When subsurface interstitial F under the Cu(111) surface (2.0 F atoms/nm², most stable site 2.15 to 4.3 Å deep) is calculated with rev-vdW-DF2, the F vibrational frequency (lowest of three modes, frozen lattice) is 304 cm^-1, the wavenumber ν̃ of the second highest of three localised fluorine vibrations in a static lattice is 312 cm^-1 and the highest of the three F normal-mode frequencies in a rigid host is 419 cm^-1.
We ran HSE06 on r2SCAN geometries on a Ga atom (neighbours O at 1.85, 1.85, 1.85 and 1.87 Å; nearest metal Ga at 2.73 Å; 4.3 Å from the defect) at an O vacancy (charge +1; the missing O was bonded to 1 Ga and 3 Zn; nearest metals Ga at 2.0 Å, Zn at 2.2 Å, Zn at 2.3 Å, Zn at 2.7 Å and Zn at 3.3 Å) in amorphous gallium zinc oxide with an atomic Ga:Zn ratio of 1:2 (remark: not checked against measurements; a learned potential made the glass; this method's Ga and In couplings were 30 to 70% too small in two measured radicals; the isotropic part lacks core polarization; this form is never the stable one in HSE06) and found that its isotropic hyperfine parameter for ⁶⁹Ga is 49.0 MHz, its principal value of A(⁶⁹Ga) with the smallest magnitude is 47.8 MHz, its ⁶⁹Ga hyperfine coupling A_yy (intermediate-magnitude principal value) is 49.2 MHz and its principal ⁶⁹Ga hyperfine coupling constant of largest magnitude is 50.1 MHz.